Simulation summary

Crystal  Space group  Case  Method  Remark  Result
β-Si<sub>3</sub>N<sub>4</sub>(0001) covered with NH<sub>2</sub> (6.0 nm⁻²) and NH (6.0 nm⁻²)  -  band of the symmetric Si-O stretch of O bonded to C and Si (mixed with the Si-C stretch of CH2 bonded to C and Si; skeletal bend at Si bonded to C, N and two O; the higher in wavenumber of 2 such; one mode per cell) at the reacting site after the step N-H* + Si(nPr)(OMe)3 → N-Si(nPr)(OMe)2* + MeOH, supercell cross-section 1.5 nm²  r2SCAN+rVV10  the product may have lower forms  mean length of the bonds involved in the stretch 1.655 Å; Cartesian interatomic force constant along the bond 21.7 eV/Å²; participation of the named motion in the band 34 %
interstitial Mo in a-SiCN:H with 21 at.% H  -  q = +1, midgap Fermi level, mean over the most stable site in each supercell  r2SCAN+rVV10 on r2SCAN geometries  not checked against measurements; the glass is a bond-switching model; the guest binds to a flaw of the glass in some cells; the glass settled further in some cells  E<sub>sol</sub> (ref. bulk Mo) 1.46 eV; E<sub>sol</sub> vs. isolated Mo atom -4.53 eV
SnF<sub>4</sub>(001) slab  -  reaction Sn* + 4 F* + 4 CH3OH(g) → Sn vacancy + Sn(OCH3)4(g) + 4 HF(g) at a top Sn atom (originally bonded to 6 F), 1.65 nm^2 surface supercell  r2SCAN+rVV10  this method missed its lab check on which materials etch  overall reaction energy per removed atom 5.82 eV
H-terminated Si(110) surface, one H atop each top Si atom, after I substitution of 0.8 H nm⁻²  -  reaction H(surface) + 1/2 I2(g) → I(surface) + 1/2 H2(g), 1.25 nm^2 surface supercell  rev-vdW-DF2//r2SCAN+rVV10  r2SCAN+rVV10 missed its lab check on metals  cumulative average reaction energy up to this coverage, starting from zero -0.89 eV
CdS  F-43m  in tension along [110], other stresses relaxed  PBEsol  not checked against measurements  engineering strain corresponding to the ideal tensile strength 17.5 %
Al diffusion along the Σ5(310)[001] STGB in fcc Rh  -  -  r²SCAN  this method missed its lab check  E<sub>segr</sub> vs the solute in its ground-state site in bulk Rh (<0 = bound) -0.14 eV
TiO<sub>2</sub>:La (rutile, 2 La_Ti + 1 V_O in 16 f.u.)  -  minimum-energy configuration among those tried, relaxed to σ = 0, SG P1, ideal rutile axes a ≤ b, one domain, 0 K, constant strain  r2SCAN+rVV10 with PBEsol's Born charges and ε∞  this method missed its lab check; the rutile cell is partly reconstructed; the rutile cell can't hold a distortion that may lower it; another form of the cell is lower in this method; the cell is polar, so this may be a frozen ferroelectric's response; undoped rutile TiO2 comes out much too soft  lowest principal static dielectric constant 41.1; highest principal value of the static permittivity tensor 91.5
Si dangling bond back-bonded to three Si atoms near the HfO<sub>2</sub>/Si(001) interface  -  0.6 Å into the Si from interface 1, the upper (001) face of Si against HfO2, total charge 0, reaction: Si-F + H2O → Si-OH + HF  r2SCAN + harmonic transition-state theory  one path at one site in one model; the bonds that change differ from those named; an end point may not be fully relaxed; only H's modes are counted, with one too many at the saddle; no tunnelling; not checked against measurements  KIE (k<sub>H</sub>/k<sub>D</sub>) of the forward reaction at 125 °C 1.0; KIE (k<sub>H</sub>/k<sub>D</sub>) of the forward reaction at 400 °C 1.0
tetragonal Nb<sub>4</sub>N<sub>3</sub>  I4/mmm  Cr<sub>Nb</sub>, energetically preferred site among the inequivalent ones  RPBE on r2SCAN geometries  not checked against measurements  dissolution energy of Cr with elemental bulk Cr and Nb as reference states 1.34 eV
(10-10) α-quartz SiO<sub>2</sub> bearing 7.6 vicinal OH groups per nm²  -  etch step (*O)3Si(OH) + HF(g) + NH3(g) → (*O)2SiF(OH) + *OH + NH3(g) (HF breaking the Si-O back bond, with NH3 as the proton's relay), supercell cross-section 1.31 nm²  HSE06-D3(BJ)//r2SCAN+rVV10 with a ωB97M-V cluster correction  r2SCAN+rVV10 missed its lab check on barriers; a better way to the gas may need less; a higher saddle may lie on the way; a proton is already shared or passed in the adsorbed state  effective activation energy E<sub>a</sub>,eff (largest rise from any state to any subsequent state, desorption included) 2.09 eV
GaP(110) at zero adsorbate coverage  -  etch step CH3Cl(g) → CH3 (on 1 P) + Cl (on 1 Ga) (CH3Cl breaking its C-Cl bond), 1.25 nm^2 surface supercell  rev-vdW-DF2//r2SCAN+rVV10  not checked against measurements  adsorption energy of the reactant in the initial state, negative when bound -0.50 eV; E(product) − E(separated reactants) -1.65 eV
gas-phase ligand-exchange reaction W(CH<sub>3</sub>)<sub>6</sub> + BH<sub>3</sub> → WH(CH<sub>3</sub>)<sub>5</sub> + BH<sub>2</sub>CH<sub>3</sub>  -  -  r2SCAN-D4//ωB97X-D3(BJ)  not checked against measurements  enthalpy change of the reaction at 298 K -63.7 kJ/mol